{"compound": "reaction Rh(EtCp)(CO)* → Rh(CO)* + (EtCp)* on Rh(111)", "method": "rev-vdW-DF2", "remark": "this method missed its lab check; DFT didn't follow the whole path", "activation barrier from the adsorbed reactant [eV]": 0.64}
{"compound": "the reaction BH2OC(CH3)(CHC(CH3)(O))* → BHOC(CH3)(CHC(CH3)(O))* + H* on Mo(110)", "method": "rev-vdW-DF2", "remark": "this method missed its lab check", "activation barrier from the adsorbed reactant [eV]": 0.35, "energy of the transition state relative to the gas-phase reactant [eV]": -3.07}